With DFT-r2SCAN, we obtain for Gd₃AlO [P4/mbm, No. 127] a formation energy of -1.43 eV per atom.

Calculations on La₇Tl₃N₂ [Cmmm, No. 65] with DFT-r2SCAN yield a formation energy of -0.88 eV per atom.

With DFT-r2SCAN, we obtain for SrCu₃Se₃ [R-3, No. 148] a formation energy of -0.76 eV per atom.

Calculations on InSiO3 [P1] (no spin) with DFT-r2SCAN yield a formation energy of -2.28 eV per atom.